| Compound | Symmetry | Theory | Energy of formation [eV/atom] |
|---|---|---|---|
| YCsSe2 | P63/mmc, hexagonal | r²SCAN+rVV10 | -2.0 |
| Ni7Ca3B2 | R-3m, rhombohedral | r2SCAN | -0.3 |
| In5RuZr | P4/mmm, tetragonal | r2SCAN | -0.3 |
| AlMgKF6 | Imma, orthorhombic | r2SCAN | -3.7 |
| ErCoSi | Pnma | r2SCAN | -0.7 |
| Tl3K2CsF6 | C2/m, monoclinic | r2SCAN | -2.4 |
| NbNa3O4 | P2/c, monoclinic | r2SCAN | -2.4 |
| CsBiBe2Cl8 | R-3 | r²SCAN+rVV10 | -1.7 |
| PaTlCl5 | C2/c, monoclinic | r²SCAN+rVV10 | -1.9 |
| Zr6C2N | P-31m, trigonal | r2SCAN | -0.9 |
| C19H13N3 | P-1, triclinic | r²SCAN+rVV10 | 0.2 |
| Ga4Co5Nb | P4/mmm, tetragonal | r2SCAN | -0.2 |
| Ga2La3Ca | Pmc21, orthorhombic | r2SCAN | -0.5 |
| Pd9Nb2Zr | I4/mmm, tetragonal | r2SCAN | -0.6 |
| Sn2PtAc | Cmcm, orthorhombic | r2SCAN | -0.9 |
| TiAu3NaSe4 | P-43m, cubic | r²SCAN+rVV10 | -0.6 |